Simulation summary

Formula  Case  Functional  Remark  net Bader charge of the niobium atom under attack [e]  Bader charge on the leaving O atom [e]
amorphous-phase Nb$_{2}$O$_{5}$  reaction Nb-O + H2 → Nb-H + H-O of one molecule with one Nb-O bond, at one 1.86 Å bond picked as typical, with the attacked Nb bonded to 6 O, and the leaving O to 2 Nb at an angle of 145° to the bond, before the molecule comes  r2SCAN+rVV10  a learned potential made the glass  2.87  -1.12